compound  system  functional  remark  E$_B$(Hf 4f7/2) − E$_B$(substrate Hf 4f7/2) [eV]
hydroxyl-covered monoclinic HfO$_2$($\bar{1}$11) with OH densities of 2.3 nm⁻² (terminal) and 2.3 nm⁻² (bridging)  surface Hf atom (bonded to 6 O and H, and to C of the adsorbate; 1.8 Å below the adsorbate-free surface's top heavy atom) beside intact adsorbed AlHMe2, adsorbed at an areal density of 0.76/nm²  PBEsol ΔSCF on r2SCAN+rVV10 geometries  its lab check passed, but had no case like this; a bond of the surface opens; less sure for a transition metal in a compound  0.08